Computed values

Within r2SCAN meta-GGA, CoNiAs2 in Pnnm (no spin) is found to have a heat of formation of -0.23 eV per atom.
Within r2SCAN+rVV10, SnRuSe in Pmn21 is found to have a heat of formation of -0.37 eV per atom.
CuAlCl4 in P-42c was studied in r2SCAN+rVV10, where its heat of formation equals -1.44 eV per atom.
Within r2SCAN meta-GGA, LiTmCu2O4 in P-1 is found to have a heat of formation of -1.96 eV per atom.